DFT results

| compound | method | remark | acceptor ionization energy EA [eV] |
|---|---|---|---|
| Cu2O, doped with 10^15 cm⁻³ Na, grown at 1100 °C with anion share 0.4 | VASP (PBEsol with hybrid band edges) | - | 0.145 |
| crystal of GaN with magnesium doping of 10^15 per cm³, thermally annealed at 1000 °C following 1000 °C growth at anion share 1 under hydrogen at 10^0 bar | HSE (33% exact exchange) | hydrogen from H2 or its compound with the anion, whichever gives it the lower chemical potential | 0.461 |
| cubic-phase BN containing 10^18.95 Be atoms/cm³ after growth at 1700 °C with anion share 1 | VASP (PBEsol with hybrid band edges) | - | 0.378 |
| crystal of GeO2 with gallium doping of 10^15 per cm³, thermally annealed at 1000 °C following 1000 °C growth at anion share 1 under hydrogen at 10^0 bar | HSE (33% exact exchange) with charged-cell correction | hydrogen from H2 or its compound with the anion, whichever gives it the lower chemical potential | 0.682 |